First-principles data

Within rev-vdW-DF2, the H adatom on Al/Co-terminated CoAl(110) at an initial Co adatom coverage of 17.6 nm⁻² (surface cell area 0.91 nm²) is found to have a smallest bond length between H of the adsorbate and Co of the surface of 1.75 Å.